1. a-HfO2 with a surface OH coverage of 6.7 per nm², reaction O-H* + HfCp(OMe)3 → O-Hf(C5H5)(OMe)2* + MeOH (HfCp(OMe)3 = (cyclopentadienyl)trimethoxohafnium) at a full inhibitor layer of (dimethylamino)trimethylsilane (bound by SiMe3(NMe2) + H* → SiC3H9* + C2H7N; 2.5 per nm²), 1.19 nm² cell, gas at 10 Pa: transition-state theory on rev-vdW-DF2//r2SCAN+rVV10 (remark: not checked against measurements; one patch of a glass that a learned potential made; with estimated vibrations) Arrhenius activation energy at 250 °C, relative to the adsorbed state 1.19 eV, log k (base 10, k in s⁻¹) for the surface reaction from the adsorbed state at 250 °C -4.2, log10 kr (reverse reaction, kr in s⁻¹) at 250 °C 11.7, decadic logarithm of the reaction probability per incident molecule at 250 °C -16.6